First-principles data

HfZrB4 (space group Immm) by revTPSS (remark: doubtful: it includes the strain energy of another functional's geometry) -> mixing energy relative to HfB2 and ZrB2 in the P6/mmm structure 1.071 meV per atom